Computed values

crystal, symmetry, system, functional, longest distance from Si to its first shell of neighbours [Å], strain normal to the (001) plane [%]
TiPdSi2, Pmc21, -1.5% biaxial strain in the (001) plane, PBEsol, 2.856, 2.131